When SrPb₂B₂O₆ in P-3 is calculated with r²SCAN+rVV10, the density is 5.55 g/cm³, the energy relative to competing phases is 38 meV/atom and the cohesive energy (E_coh) is 5.76 eV per atom.